Relaxed structures from a DFT study of interstitial H near the interface of pseudomorphic Al0.25Ga0.75As on GaAs(001)

They can include metastable forms and reference structures, such as a clean host or a free molecule. Learned potentials proposed many of the starting structures, and made any amorphous part.

A periodic cell (Al12As96Ga84H, charge -1), relaxed in HSE06:
193
Lattice="11.3359 0 0 0 11.3359 0 0 0 34.0223" pbc="T T T"
As 1.413 1.417 0.695
As 7.081 1.417 0.697
As 4.254 4.257 0.696
As 9.923 4.258 0.694
As 1.413 7.085 0.699
As 7.081 7.085 0.695
As 4.254 9.925 0.695
As 9.922 9.925 0.696
Ga 2.832 0.001 2.113
Ga 8.5 0.001 2.114
Ga 5.666 2.835 2.114
Ga 11.334 2.836 2.112
Ga 2.832 5.669 2.115
Ga 8.501 5.669 2.112
Ga 5.666 8.503 2.113
Ga 11.333 8.504 2.115
As 4.248 1.417 3.533
As 9.917 1.418 3.532
As 1.414 4.251 3.533
As 7.083 4.252 3.532
As 4.249 7.086 3.533
As 9.916 7.085 3.533
As 1.414 9.92 3.533
As 7.082 9.919 3.533
Ga 11.331 -0.001 4.949
Ga 8.498 2.833 4.95
Ga 5.664 5.667 4.949
Ga 2.829 2.832 4.95
Ga 11.331 5.666 4.95
Ga 2.829 8.501 4.95
Ga 8.497 8.501 4.95
Ga 5.663 11.334 4.95
As 1.412 1.414 6.367
As 7.08 1.415 6.367
As 4.247 4.249 6.366
As 9.914 4.249 6.368
As 1.412 7.083 6.367
As 7.079 7.083 6.367
As 4.246 9.917 6.367
As 9.914 9.918 6.366
Ga 5.661 2.83 7.787
Ga 11.329 2.829 7.787
Ga 2.827 5.664 7.786
Ga 8.494 5.664 7.787
Ga 5.661 8.497 7.787
Ga 11.329 8.498 7.786
Ga 2.826 11.332 7.787
Ga 8.495 11.332 7.787
As 4.243 1.413 9.201
As 9.912 1.412 9.203
As 1.41 4.245 9.201
As 7.077 4.247 9.203
As 4.243 7.08 9.203
As 9.91 7.082 9.2
As 1.409 9.914 9.203
As 7.077 9.914 9.201
Ga 2.825 2.827 10.624
Ga 8.493 2.829 10.624
Ga 5.658 5.661 10.625
Ga 11.326 5.661 10.619
Ga 2.824 8.495 10.624
Ga 8.492 8.496 10.624
Ga 5.658 11.329 10.622
Ga 11.326 11.329 10.625
As 1.408 1.409 12.037
As 7.074 1.41 12.034
As 4.241 4.243 12.039
As 9.911 4.247 12.036
As 1.404 7.075 12.033
As 7.074 7.079 12.037
As 4.241 9.913 12.036
As 9.908 9.912 12.039
Ga 5.658 2.823 13.461
Ga 11.326 2.827 13.46
Ga 2.817 5.658 13.459
Ga 8.492 5.662 13.46
Ga 5.655 8.494 13.462
Ga 11.323 8.488 13.459
Ga 2.822 11.326 13.462
Ga 8.488 11.33 13.461
As 4.239 1.408 14.874
As 9.906 1.413 14.868
As 1.406 4.238 14.876
As 7.077 4.242 14.868
As 4.232 7.076 14.867
As 9.903 7.078 14.876
As 1.405 9.903 14.867
As 7.072 9.911 14.874
Ga 2.835 2.831 16.307
Ga 8.493 2.829 16.3
Ga 5.644 5.65 16.283
Ga 11.323 5.658 16.296
Ga 2.81 8.481 16.3
Ga 8.495 8.506 16.307
Ga 5.652 11.324 16.299
Ga 11.315 11.316 16.283
As 1.406 1.388 17.686
As 7.072 1.407 17.707
As 9.907 4.243 17.719
As 4.238 4.259 17.716
As 1.395 7.067 17.711
As 7.052 7.078 17.685
As 4.232 9.904 17.71
As 9.924 9.91 17.716
Ga 5.653 2.83 19.122
Ga 11.32 2.78 19.115
Ga 8.444 5.656 19.115
Ga 5.648 8.484 19.136
Ga 2.812 11.32 19.136
Ga 8.494 11.325 19.123
Ga 2.779 5.657 19.178
Ga 11.321 8.451 19.177
As 4.255 1.394 20.541
As 1.437 4.124 20.522
As 9.789 7.109 20.522
As 7.058 9.927 20.541
As 9.893 1.408 20.555
As 7.072 4.229 20.555
H 1.274 6.946 20.642
As 4.24 7.072 20.558
As 1.4 9.912 20.558
Al 0.309 5.981 21.637
Al 5.68 0.016 21.967
Al 11.328 -0.001 21.957
Ga 2.84 2.78 21.977
Ga 8.568 2.903 22.002
Al 5.664 5.664 21.957
Ga 2.8 8.471 21.981
Ga 8.444 8.512 21.977
As 10.071 4.407 23.235
As 1.399 1.401 23.398
As 7.109 1.444 23.367
As 4.243 4.25 23.379
As 7.066 7.071 23.398
As 4.26 9.932 23.37
As 9.914 9.914 23.379
As 1.438 7.11 23.489
Ga 11.303 2.903 24.728
Ga 8.567 5.639 24.728
Ga 8.508 0.015 24.789
Ga 5.679 2.843 24.789
Ga 2.848 5.662 24.836
Ga 5.662 8.514 24.795
Ga 11.327 8.52 24.836
Ga 2.842 11.334 24.795
As 4.257 1.425 26.215
As 9.933 1.448 26.192
As 1.411 4.241 26.223
As 7.112 4.269 26.192
As 4.268 7.094 26.238
As 9.905 7.082 26.223
As 1.422 9.94 26.238
As 7.09 9.929 26.215
Al 0.002 0.033 27.618
Al 5.671 0.007 27.621
Ga 2.836 2.836 27.631
Ga 8.505 2.841 27.615
Al 0.002 5.674 27.62
Al 5.697 5.674 27.618
Ga 2.834 8.506 27.638
Ga 8.501 8.508 27.631
As 7.086 1.422 29.043
As 4.266 4.263 29.038
As 9.924 4.26 29.046
As 9.928 9.938 29.038
As 1.417 1.424 29.058
As 1.413 7.084 29.051
As 7.088 7.089 29.058
As 4.259 9.93 29.05
Ga 2.836 0.004 30.465
Ga 8.505 0.007 30.458
Ga 0.001 2.845 30.465
Ga 5.671 2.84 30.458
Ga 2.841 5.672 30.457
Ga 8.509 5.672 30.465
Ga 0 8.513 30.457
Ga 5.669 8.508 30.465
As 4.255 1.423 31.887
As 9.92 1.422 31.887
As 1.422 4.259 31.887
As 7.087 4.256 31.887
As 4.252 7.089 31.888
As 9.924 7.093 31.887
As 1.417 9.923 31.888
As 7.088 9.926 31.887
Al -0.001 0.004 33.296
Al 5.669 0.004 33.295
Ga 2.835 2.838 33.301
Ga 8.502 2.837 33.302
Al 0.003 5.674 33.295
Al 5.668 5.671 33.296
Ga 2.833 8.504 33.303
Ga 8.502 8.506 33.301

A periodic cell (Al12As96Ga84H, net moment 1 μB), relaxed in HSE06:
193
Lattice="11.3359 0 0 0 11.3359 0 0 0 34.0223" pbc="T T T"
As 1.412 1.416 0.698
As 7.08 1.416 0.698
As 4.253 4.257 0.698
As 9.921 4.257 0.698
As 1.412 7.084 0.698
As 7.08 7.084 0.698
As 4.253 9.925 0.698
As 9.921 9.925 0.698
Ga 2.833 0.002 2.115
Ga 8.501 0.002 2.115
Ga -0.001 2.835 2.114
Ga 5.667 2.836 2.115
Ga 2.833 5.669 2.115
Ga 8.501 5.67 2.115
Ga -0.001 8.504 2.115
Ga 5.668 8.504 2.114
As 4.253 1.415 3.531
As 9.922 1.415 3.53
As 1.42 4.248 3.528
As 7.087 4.25 3.531
As 4.255 7.083 3.529
As 9.921 7.083 3.531
As 1.42 9.918 3.531
As 7.087 9.917 3.529
Ga 2.837 2.831 4.946
Ga 8.506 2.832 4.944
Ga 0.004 5.663 4.943
Ga 5.672 5.666 4.946
Ga 2.84 8.499 4.943
Ga 8.505 8.5 4.945
Ga 0.003 11.334 4.945
Ga 5.671 11.333 4.944
As 1.423 1.411 6.362
As 7.092 1.411 6.357
As 4.257 4.246 6.36
As 9.927 4.245 6.36
As 1.429 7.074 6.354
As 7.091 7.08 6.362
As 4.259 9.913 6.36
As 9.925 9.914 6.36
Ga 0.007 2.827 7.779
Ga 5.676 2.827 7.771
Ga 2.842 5.661 7.777
Ga 8.511 5.661 7.775
Ga 0.013 8.49 7.763
Ga 5.676 8.496 7.779
Ga 2.842 11.328 7.775
Ga 8.508 11.331 7.775
As 4.264 1.408 9.187
As 9.927 1.407 9.194
As 1.428 4.242 9.195
As 7.095 4.239 9.187
As 4.262 7.075 9.195
As 9.94 7.075 9.183
As 1.429 9.899 9.182
As 7.096 9.913 9.194
Ga 2.848 2.82 10.604
Ga 8.509 2.826 10.609
Ga 0.011 5.658 10.61
Ga 5.683 5.655 10.604
Ga 2.845 8.492 10.61
Ga 8.53 8.495 10.594
Ga 0.008 11.309 10.593
Ga 5.678 11.33 10.609
As 1.435 1.377 11.999
As 7.096 1.407 12.03
As 4.266 4.237 12.021
As 9.931 4.238 12.024
As 1.427 7.076 12.029
As 7.126 7.068 11.999
As 4.266 9.909 12.024
As 9.93 9.91 12.03
Ga 0.011 2.782 13.4
Ga 5.679 2.824 13.447
Ga 2.849 5.654 13.435
Ga 8.52 5.66 13.445
Ga 0.011 8.492 13.448
Ga 5.722 8.492 13.4
Ga 2.843 11.319 13.445
Ga 8.512 11.328 13.451
As 1.43 4.184 14.801
As 4.319 7.074 14.801
As 4.259 1.403 14.861
As 9.931 1.41 14.864
As 7.101 4.244 14.862
As 9.928 7.084 14.875
As 1.42 9.911 14.875
As 7.096 9.908 14.864
Ga 11.331 5.57 16.195
Ga 2.933 8.507 16.197
Ga 0.004 0.001 16.3
Ga 2.842 2.822 16.278
Ga 8.513 2.831 16.287
Ga 5.682 5.661 16.275
Ga 8.502 8.5 16.303
Ga 5.673 11.326 16.283
As 1.735 6.767 17.39
As 1.413 1.427 17.709
As 7.075 1.425 17.698
As 4.295 4.211 17.692
As 9.92 4.261 17.711
As 7.074 7.088 17.709
As 4.246 9.921 17.709
As 9.855 9.987 17.718
H 0.738 7.763 18.338
Ga 2.822 0.012 19.129
Ga 8.46 0.042 19.137
Ga 5.684 2.821 19.125
Ga 11.329 2.841 19.132
Ga 2.913 5.589 19.139
Ga 8.494 5.686 19.131
Ga 5.662 8.51 19.131
Ga 11.129 8.718 19.34
As 1.402 4.269 20.55
As 4.238 1.432 20.552
As 9.901 1.439 20.558
As 7.075 4.265 20.551
As 4.233 7.102 20.55
As 9.841 7.102 20.623
As 7.064 9.936 20.559
As 1.412 10.001 20.624
Al 5.646 0.015 21.968
Al 11.314 0.057 22.009
Ga 2.815 2.848 21.977
Ga 8.488 2.857 21.98
Al 5.653 5.684 21.964
Al 11.322 5.693 21.971
Ga 2.811 8.514 21.985
Ga 8.439 8.522 22.025
As 7.065 1.428 23.385
As 1.396 1.456 23.418
As 4.241 4.27 23.384
As 9.91 4.277 23.391
As 1.396 7.096 23.396
As 7.033 7.092 23.42
As 4.237 9.938 23.392
As 9.901 9.944 23.396
Ga 2.817 0.018 24.811
Ga 8.483 0.02 24.815
Ga 5.654 2.849 24.805
Ga 11.319 2.87 24.828
Ga 2.822 5.681 24.809
Ga 8.484 5.685 24.811
Ga 5.633 8.521 24.83
Ga 11.316 8.522 24.811
As 4.239 1.432 26.227
As 9.903 1.436 26.232
As 1.407 4.276 26.241
As 7.071 4.263 26.228
As 4.226 7.098 26.241
As 9.903 7.101 26.229
As 1.402 9.934 26.23
As 7.069 9.935 26.233
Al 5.654 0.016 27.64
Al 11.321 0.015 27.637
Ga 2.823 2.847 27.649
Al 5.655 5.68 27.639
Al 11.322 5.689 27.644
Ga 8.488 8.517 27.649
Ga 8.486 2.848 27.651
Ga 2.813 8.516 27.655
As 1.403 1.423 29.057
As 7.069 1.424 29.06
As 4.246 4.266 29.059
As 9.913 4.267 29.058
As 1.398 7.094 29.066
As 7.07 7.091 29.057
As 4.244 9.935 29.058
As 9.913 9.935 29.057
Ga 2.824 0.01 30.476
Ga 8.492 0.01 30.475
Ga 5.658 2.844 30.477
Ga 11.327 2.845 30.474
Ga 2.825 5.678 30.476
Ga 8.492 5.679 30.476
Ga 5.658 8.512 30.474
Ga 11.323 8.515 30.48
As 4.244 1.424 31.894
As 9.913 1.424 31.893
As 1.411 4.258 31.893
As 7.079 4.258 31.894
As 4.245 7.092 31.893
As 9.911 7.092 31.895
As 1.411 9.927 31.895
As 7.078 9.925 31.893
Al 5.663 0.006 33.302
Al 11.33 0.007 33.303
Ga 2.829 2.84 33.311
Ga 8.497 2.84 33.31
Al 5.663 5.674 33.302
Al 11.331 5.674 33.302
Ga 2.829 8.508 33.31
Ga 8.496 8.508 33.311

A periodic cell (Al12As96Ga84H, charge +1), relaxed in HSE06:
193
Lattice="11.3359 0 0 0 11.3359 0 0 0 34.0223" pbc="T T T"
As 1.413 1.413 0.697
As 7.081 1.413 0.697
As 4.255 4.254 0.697
As 9.923 4.255 0.697
As 1.413 7.08 0.698
As 7.081 7.081 0.697
As 4.255 9.922 0.698
As 9.923 9.922 0.697
Ga 2.833 0 2.116
Ga 8.501 0 2.116
Ga -0.001 2.834 2.116
Ga 5.667 2.834 2.116
Ga 2.834 5.668 2.116
Ga 8.502 5.668 2.116
Ga 0 8.502 2.116
Ga 5.668 8.502 2.116
As 4.249 1.419 3.529
As 9.917 1.419 3.529
As 1.415 4.253 3.529
As 7.083 4.253 3.529
As 4.249 7.087 3.529
As 9.917 7.087 3.529
As 1.415 9.921 3.529
As 7.083 9.921 3.529
Ga 5.666 0.002 4.943
Ga 11.333 0.003 4.943
Ga 2.831 2.837 4.943
Ga 8.499 2.836 4.943
Ga 5.665 5.67 4.943
Ga 11.333 5.67 4.943
Ga 2.832 8.504 4.943
Ga 8.499 8.504 4.943
As 1.413 1.422 6.358
As 7.081 1.421 6.359
As 4.247 4.255 6.358
As 9.915 4.255 6.359
As 1.413 7.089 6.359
As 7.081 7.089 6.358
As 4.247 9.923 6.359
As 9.914 9.923 6.358
Ga 2.829 0.006 7.769
Ga 8.497 0.004 7.771
Ga 5.663 2.838 7.77
Ga 11.332 2.839 7.771
Ga 2.829 5.672 7.771
Ga 8.497 5.673 7.77
Ga 5.663 8.507 7.771
Ga 11.33 8.506 7.769
As 4.245 1.424 9.188
As 9.913 1.423 9.188
As 1.411 4.257 9.189
As 7.079 4.257 9.187
As 4.245 7.091 9.188
As 9.912 7.091 9.188
As 1.409 9.927 9.184
As 7.079 9.925 9.189
Ga 5.661 0.007 10.598
Ga 11.329 0.006 10.598
Ga 2.828 2.841 10.6
Ga 8.495 2.841 10.597
Ga 5.662 5.674 10.598
Ga 11.329 5.675 10.598
Ga 2.825 8.511 10.594
Ga 8.495 8.508 10.6
As 1.409 1.424 12.018
As 7.076 1.427 12.017
As 4.245 4.259 12.019
As 9.909 4.259 12.017
As 1.408 7.097 12.014
As 7.077 7.091 12.019
As 4.239 9.928 12.014
As 9.911 9.927 12.018
Ga 2.827 0.01 13.427
Ga 8.493 0.01 13.424
Ga 5.662 2.843 13.429
Ga 11.326 2.843 13.424
Ga 2.827 5.684 13.421
Ga 8.492 5.674 13.429
Ga 5.652 8.509 13.421
Ga 11.326 8.509 13.427
As 9.906 1.43 14.847
As 1.406 4.271 14.836
As 1.41 9.926 14.849
As 7.065 9.93 14.836
As 4.242 1.428 14.85
As 7.076 4.26 14.855
As 4.243 7.093 14.852
As 9.908 7.094 14.85
Ga 11.326 0.01 16.245
Ga 2.829 2.868 16.241
Ga 8.468 8.506 16.24
Ga 5.663 0.011 16.255
Ga 8.492 2.843 16.265
Ga 5.658 5.678 16.265
Ga 11.325 5.673 16.255
Ga 2.825 8.511 16.258
As 1.398 1.459 17.649
As 9.877 9.938 17.649
As 7.072 1.425 17.685
As 4.244 4.263 17.691
As 9.91 4.264 17.685
As 1.414 7.085 17.682
As 7.073 7.092 17.691
As 4.251 9.922 17.682
Ga 2.874 0.09 19.021
Ga 11.245 8.461 19.021
Ga 8.487 0.013 19.098
Ga 5.663 2.842 19.103
Ga 11.323 2.849 19.098
Ga 2.805 5.652 19.108
Ga 8.494 5.673 19.103
Ga 5.684 8.531 19.108
As 1.199 10.137 20.299
As 4.253 1.424 20.54
As 9.89 1.446 20.522
As 1.415 4.236 20.538
As 7.091 4.244 20.527
As 4.296 7.039 20.511
As 9.912 7.083 20.54
As 7.1 9.92 20.538
H 2.087 9.248 21.165
Al 5.688 0.003 21.933
Al 11.332 5.648 21.933
Al 11.263 0.073 21.991
Ga 2.838 2.834 21.967
Ga 8.491 2.844 21.966
Al 5.702 5.634 21.961
Ga 8.502 8.498 21.967
Ga 3.155 8.181 22.3
As 1.423 1.411 23.381
As 7.083 1.408 23.377
As 4.262 4.246 23.381
As 9.928 4.253 23.377
As 1.382 7.021 23.436
As 7.089 7.074 23.381
As 9.925 9.913 23.381
As 4.314 9.954 23.436
Ga 2.818 0.001 24.834
Ga 0.001 2.829 24.807
Ga 5.675 2.826 24.807
Ga 8.51 5.661 24.807
Ga -0.001 8.518 24.834
Ga 8.506 11.334 24.807
Ga 2.849 5.617 24.852
Ga 5.718 8.487 24.852
As 4.257 1.413 26.225
As 9.921 1.414 26.221
As 1.414 4.223 26.246
As 7.091 4.245 26.22
As 4.258 7.078 26.23
As 9.923 7.079 26.225
As 1.423 9.913 26.243
As 7.112 9.922 26.246
Al 11.334 0.002 27.645
Al 0.004 5.664 27.645
Al 5.678 5.658 27.643
Al 5.672 11.332 27.645
Ga 2.842 2.817 27.667
Ga 8.505 2.831 27.651
Ga 2.844 8.492 27.664
Ga 8.518 8.493 27.667
As 1.414 1.403 29.063
As 7.084 1.41 29.055
As 4.261 4.251 29.057
As 9.925 4.251 29.055
As 1.416 7.074 29.059
As 7.085 7.074 29.057
As 4.261 9.92 29.059
As 9.932 9.922 29.063
Ga 0.002 2.832 30.481
Ga 5.673 2.83 30.481
Ga 2.839 5.662 30.481
Ga 8.506 5.663 30.481
Ga 0.007 8.498 30.485
Ga 5.673 8.497 30.481
Ga 2.837 11.329 30.485
Ga 8.504 11.334 30.481
As 4.253 1.415 31.892
As 9.92 1.416 31.893
As 1.419 4.248 31.893
As 7.088 4.248 31.894
As 4.253 7.082 31.892
As 9.921 7.083 31.892
As 1.421 9.915 31.897
As 7.087 9.916 31.893
Ga 2.836 2.832 33.314
Ga 8.504 2.832 33.315
Al 0.002 5.666 33.305
Al 5.67 5.666 33.305
Ga 2.837 8.498 33.317
Ga 8.504 8.5 33.314
Al 0.001 11.335 33.305
Al 5.67 11.334 33.305

A periodic cell (Al12As96Ga84H, net moment 1 μB), relaxed in HSE06:
193
Lattice="11.3359 0 0 0 11.3359 0 0 0 34.0223" pbc="T T T"
As 1.414 1.417 0.696
As 7.082 1.417 0.697
As 4.254 4.257 0.697
As 9.923 4.259 0.694
As 1.414 7.085 0.699
As 7.082 7.085 0.696
As 4.254 9.926 0.695
As 9.922 9.926 0.697
Ga 2.832 0.001 2.113
Ga 8.5 0.001 2.114
Ga 5.666 2.835 2.114
Ga 11.334 2.836 2.113
Ga 2.832 5.669 2.115
Ga 8.501 5.669 2.113
Ga 5.666 8.503 2.113
Ga 11.333 8.504 2.115
As 4.248 1.417 3.532
As 9.917 1.418 3.531
As 1.414 4.252 3.532
As 7.083 4.252 3.531
As 4.249 7.086 3.531
As 9.916 7.085 3.532
As 1.415 9.92 3.531
As 7.082 9.92 3.532
Ga 11.331 -0.001 4.947
Ga 2.829 2.832 4.948
Ga 8.498 2.833 4.947
Ga 5.664 5.667 4.947
Ga 11.331 5.666 4.948
Ga 2.829 8.501 4.947
Ga 8.497 8.501 4.948
Ga 5.663 11.334 4.948
As 1.412 1.414 6.364
As 7.08 1.415 6.364
As 4.246 4.249 6.364
As 9.914 4.249 6.365
As 1.412 7.083 6.364
As 7.079 7.083 6.364
As 4.246 9.917 6.365
As 9.914 9.918 6.364
Ga 5.661 2.83 7.782
Ga 11.329 2.829 7.782
Ga 2.827 5.664 7.782
Ga 8.494 5.664 7.782
Ga 5.66 8.497 7.782
Ga 11.329 8.498 7.782
Ga 2.826 11.331 7.782
Ga 8.495 11.332 7.782
As 4.243 1.412 9.197
As 9.912 1.412 9.199
As 1.41 4.245 9.197
As 7.077 4.247 9.199
As 4.243 7.08 9.198
As 9.91 7.081 9.197
As 1.409 9.914 9.198
As 7.077 9.914 9.197
Ga 2.825 2.827 10.618
Ga 8.493 2.829 10.618
Ga 5.657 5.661 10.619
Ga 11.325 5.66 10.613
Ga 2.824 8.495 10.618
Ga 8.492 8.496 10.618
Ga 5.658 11.329 10.616
Ga 11.326 11.328 10.619
As 1.407 1.409 12.032
As 7.074 1.41 12.029
As 4.24 4.242 12.034
As 9.91 4.246 12.032
As 1.404 7.075 12.028
As 7.074 7.079 12.032
As 4.241 9.912 12.031
As 9.907 9.912 12.034
Ga 5.658 2.823 13.456
Ga 11.326 2.826 13.454
Ga 2.816 5.657 13.453
Ga 8.49 5.661 13.454
Ga 5.655 8.493 13.456
Ga 11.322 8.487 13.453
Ga 2.822 11.327 13.456
Ga 8.487 11.329 13.456
As 4.239 1.407 14.868
As 9.905 1.412 14.864
As 1.406 4.237 14.87
As 7.076 4.241 14.864
As 4.232 7.075 14.86
As 9.901 7.077 14.87
As 1.404 9.903 14.86
As 7.072 9.911 14.868
Ga 2.834 2.83 16.305
Ga 8.493 2.829 16.299
Ga 5.641 5.649 16.282
Ga 11.321 5.657 16.292
Ga 2.811 8.483 16.295
Ga 8.495 8.505 16.305
Ga 5.652 11.323 16.298
Ga 11.313 11.312 16.282
As 1.406 1.385 17.679
As 7.071 1.407 17.702
As 9.907 4.243 17.715
As 4.234 4.26 17.715
As 1.396 7.068 17.7
As 7.05 7.078 17.679
As 4.232 9.903 17.705
As 9.924 9.906 17.714
Ga 5.651 2.829 19.128
Ga 11.32 2.777 19.116
Ga 8.441 5.655 19.116
Ga 5.647 8.483 19.139
Ga 2.812 11.319 19.139
Ga 8.493 11.323 19.128
Ga 2.77 5.663 19.189
Ga 11.327 8.442 19.188
As 4.254 1.393 20.539
As 1.438 4.117 20.52
As 9.781 7.11 20.52
As 7.057 9.926 20.539
As 9.892 1.407 20.552
As 7.071 4.228 20.552
H 1.266 6.937 20.629
As 4.239 7.075 20.557
As 1.403 9.91 20.557
Al 0.307 5.979 21.641
Al 5.682 0.018 21.974
Al 11.327 -0.001 21.964
Ga 2.841 2.779 21.987
Ga 8.569 2.905 22.01
Al 5.663 5.663 21.964
Ga 2.808 8.48 21.997
Ga 8.443 8.512 21.988
As 10.074 4.41 23.23
As 1.399 1.401 23.399
As 7.111 1.447 23.367
As 4.243 4.249 23.379
As 7.065 7.071 23.399
As 4.264 9.936 23.375
As 9.913 9.914 23.379
As 1.44 7.111 23.484
Ga 11.304 2.905 24.738
Ga 8.569 5.64 24.738
Ga 2.842 0 24.808
Ga 8.508 0.016 24.799
Ga 5.68 2.844 24.799
Ga 2.848 5.663 24.843
Ga 5.664 8.514 24.808
Ga 11.327 8.52 24.843
As 4.258 1.427 26.218
As 9.933 1.451 26.192
As 1.412 4.242 26.224
As 7.115 4.269 26.192
As 4.267 7.094 26.239
As 9.906 7.083 26.224
As 1.422 9.939 26.239
As 7.092 9.93 26.218
Al 0.002 0.033 27.625
Al 5.672 0.008 27.629
Ga 2.836 2.837 27.641
Ga 8.507 2.842 27.625
Al 0.003 5.675 27.628
Al 5.698 5.674 27.625
Ga 2.835 8.507 27.649
Ga 8.502 8.508 27.641
As 7.087 1.423 29.045
As 4.267 4.264 29.04
As 9.925 4.261 29.048
As 9.928 9.939 29.04
As 1.418 1.424 29.059
As 1.413 7.085 29.054
As 7.088 7.089 29.059
As 4.26 9.931 29.052
Ga 2.837 0.005 30.472
Ga 8.505 0.007 30.464
Ga 0.001 2.845 30.471
Ga 5.672 2.841 30.464
Ga 2.842 5.672 30.464
Ga 8.509 5.673 30.471
Ga 0.001 8.514 30.464
Ga 5.669 8.508 30.472
As 4.255 1.424 31.888
As 9.921 1.423 31.889
As 1.422 4.259 31.888
As 7.087 4.256 31.889
As 4.253 7.09 31.89
As 9.924 7.094 31.888
As 1.418 9.924 31.89
As 7.088 9.927 31.888
Al 0 0.004 33.299
Al 5.669 0.005 33.298
Ga 2.835 2.838 33.305
Ga 8.502 2.837 33.306
Al 0.003 5.675 33.298
Al 5.669 5.671 33.299
Ga 2.833 8.505 33.307
Ga 8.502 8.507 33.305
